Task: estimate the DFT (PBEsol) result for cubic NaNbO3 (pressurized to 8 GPa).
Answer: theoretical VBM–CBM gap 1.70 eV
Experiment gives NaNbO3 (cubic perovskite, Pm-3m) at ambient pressure a band gap of 3.29 eV.

Q: What does HSE12 give for Co6PtGe4 in No. 156?
A: The theoretical VBM–CBM gap is 0.00 eV.

Task: estimate the HSE06+D3 result for C12H10Br2CdN2O4 in P-1 (on the lattice of C12H10Cl2CdN2O4).
Answer: theoretical VBM–CBM gap 3.21 eV

Q: What does LAK give for Ti2TaIr in Ama2?
A: The theoretical VBM–CBM gap is 0.00 eV.